{"compound": "amorphous InGaZnO4 of low density (5.24 g/cm³)", "method": "r²SCAN", "remark": "a learned potential made the glass; not checked against measurements", "mean me* [m0]": 0.273}
{"compound": "cyclo[CH2CH2CHCHCH] adsorbed on Al-terminated γ-TiAl(110)", "method": "rev-vdW-DF2", "d(C_ads–Al_surf), shortest [Å]": 2.19, "longest C–C bond in the adsorbed species [Å]": 1.56}